DFT results

Ba2ZnSb2 in Ibam
functional: DFT (PBE)
formation energy: -0.90 eV/atom

tetragonal Sc2Pt2In in P4/mbm
functional: r2SCAN meta-GGA
formation energy: -1.14 eV/atom